* Sc$_2$HfCu [P4/mmm, No. 123], uniaxial [001] strain of +0.5%: DFT-PBEsol density of states within about 0.2 eV of the Fermi energy 1.011 states/eV per atom, mean Fermi velocity ⟨v$_F$⟩ 2.820 10⁵ m/s, strain energy per atom 0.086 meV/atom, uniaxial stress (+ tensile, − compressive) 0.428 GPa
* HfTe2 [P63mc]: N12 density of states within about 0.2 eV of the Fermi energy 0.295 states/eV per atom